DFT results

compound; system; functional; remark; baseline mean ICOHP per surviving O–Hf back bond, prior to modification, surface O that goes on to bond 1 added H [eV]; ICOHP_avg,after of retained O–Hf back bonds for surface O coordinated by 1 added H [eV]
a rearranged form of bare monoclinic HfO2(001), after adsorbing 17.1 HF per nm²; 1.05 nm² cell; r²SCAN+rVV10; "a rebuilt layer, which a real surface needn't reach; from a provisional projection"; -4.63; -4.00